Task: estimate the PBE0-D3(BJ) result for gaseous ReI (remark: a ground state's spin is unsure).
Answer: dipole moment 2.30 D, HOMO energy -5.68 eV, calculated HOMO-LUMO gap 2.54 eV, zero-point energy 1.0 kJ/mol, standard entropy at 298 K 288 J/(mol K) and harmonic wavenumber of the strongest infrared band 171 cm-1

Task: estimate the ωB97M-V without VV10//ωB97X-D3(BJ) result for gaseous GaS (name: gallium monosulfide).
Answer: dipole moment 3.49 D

Task: estimate the PBE0-D3(BJ) result for gaseous Fe(hfac)3 (hfac: hexafluoroacetylacetonato) (remark: a ground state's spin is unsure).
Answer: dipole moment 0.02 D, HOMO energy -8.30 eV, calculated HOMO-LUMO gap 3.74 eV, zero-point energy 534.0 kJ/mol, standard entropy at 298 K 977 J/(mol K) and harmonic wavenumber of the strongest infrared band 1244 cm-1

Q: What does scalar-relativistic r2SCAN give for a two-atom system of uncharged F and Xe in free space (lowest electronic state found, positive if the Xe end is positive)?
A: The dipole moment (1.8 Å apart) is 1.35 D, the dipole moment (2 Å apart) is 2.18 D and the dipole moment (2.2 Å apart) is 2.55 D.

Task: estimate the PBE0-D3(BJ) result for gaseous Se(SH)2.
Answer: dipole moment 0.04 D, HOMO energy -7.25 eV, calculated HOMO-LUMO gap 5.51 eV, zero-point energy 51.5 kJ/mol, standard entropy at 298 K 313 J/(mol K) and harmonic wavenumber of the strongest infrared band 385 cm-1

Q: What does PBE0-D3(BJ) give for gaseous Pb(OH)3?
A: The dipole moment is 2.07 D, the HOMO energy is -7.47 eV, the calculated HOMO-LUMO gap is 2.76 eV, the zero-point energy is 97.7 kJ/mol, the standard entropy at 298 K is 369 J/(mol K) and the harmonic wavenumber of the strongest infrared band is 3854 cm-1.

Task: estimate the PBE0-D3(BJ) result for gaseous Cu(nacnac) (nacnac: N,N'-dimethyl-2,4-pentanediiminato).
Answer: dipole moment 0.06 D, HOMO energy -5.25 eV, calculated HOMO-LUMO gap 4.65 eV, zero-point energy 508.7 kJ/mol, standard entropy at 298 K 439 J/(mol K) and harmonic wavenumber of the strongest infrared band 1525 cm-1

Task: estimate the rev-vdW-DF2 result for gaseous Cu2(C5H10NSe2)4 (C5H10NSe2 has SMILES CCN(CC)C(=[Se])[Se-]) (from the crystal with space group P21/c, 2 formula units per primitive cell).
Answer: dipole moment 0.00 D and mean Cu-Se bond length 2.515 Å

Q: What does scalar-relativistic r2SCAN give for a two-atom system of uncharged Ne and Bi in free space (lowest electronic state found, positive if the Bi end is positive)?
A: The dipole moment (3.25 Å apart) is -0.23 D and the dipole moment (3.5 Å apart) is -0.13 D.

Task: estimate the PBE0-D3(BJ) result for gaseous Zn(acac)2(SMe2) (acac: acetylacetonato).
Answer: dipole moment 2.11 D, HOMO energy -6.25 eV, calculated HOMO-LUMO gap 5.34 eV, zero-point energy 794.2 kJ/mol, standard entropy at 298 K 697 J/(mol K) and harmonic wavenumber of the strongest infrared band 1657 cm-1

Task: estimate the PBE0-D3(BJ) result for gaseous AlHBr2.
Answer: dipole moment 0.86 D, HOMO energy -8.63 eV, calculated HOMO-LUMO gap 6.99 eV, zero-point energy 23.9 kJ/mol and standard entropy at 298 K 311 J/(mol K)

Task: estimate the ωB97X-D3(BJ) result for gaseous Mo(OSiH3)(OH)Cl4.
Answer: dipole moment 1.50 D

Task: estimate the ωB97M-V without VV10//ωB97X-D3(BJ) result for gaseous CuI (name: copper monoiodide).
Answer: dipole moment 4.72 D

Q: What does PBE0-D3(BJ) give for gaseous ZnCp2?
A: The dipole moment is 1.67 D, the HOMO energy is -5.94 eV, the calculated HOMO-LUMO gap is 5.37 eV, the zero-point energy is 435.8 kJ/mol, the standard entropy at 298 K is 433 J/(mol K) and the harmonic wavenumber of the strongest infrared band is 810 cm-1.

Q: What does PBE0-D3(BJ) give for gaseous Ti(MeCp)(OtBu)3?
A: The dipole moment is 1.29 D, the HOMO energy is -6.37 eV, the calculated HOMO-LUMO gap is 5.71 eV, the zero-point energy is 1285.3 kJ/mol, the standard entropy at 298 K is 744 J/(mol K) and the harmonic wavenumber of the strongest infrared band is 1216 cm-1.

Task: estimate the scalar-relativistic r2SCAN result for a two-atom system of uncharged Si and Se in free space (lowest electronic state found, positive if the Se end is positive).
Answer: dipole moment (1.1 Å apart) 1.37 D, dipole moment (1.2 Å apart) 1.13 D, dipole moment (1.3 Å apart) 0.93 D, dipole moment (1.4 Å apart) 0.75 D, dipole moment (1.5 Å apart) 0.55 D and dipole moment (1.6 Å apart) 0.31 D